{"formula": "BaCa2Se3", "sg": "P-3m1", "case": "(10-10) surface, ending in half a plane of BaSe over CaSe", "xc": "r2SCAN+rVV10", "surface energy per unit area [J/m2]": 0.93}